First-principles data

Calculations on interstitial N next to a vacancy of Ti in Ti5Si3 [P63/mcm] (vacancy on the 6g Ti site, in a hole beside the vacant site) with RPBE (remark: not checked against measurements; a lower pair with a displaced host atom isn't counted; probably only metastable against splitting into two defects) yield a formation energy relative to that of N's most stable site (extreme Ti-rich limit, where a native defect costs no energy) of 4.07 eV, a formation energy relative to that of N's most stable site (extreme Si-rich limit, where a native defect costs no energy) of 2.65 eV and a formation energy relative to that of N's most stable site (chemical potentials midway between their two extremes) of 3.36 eV.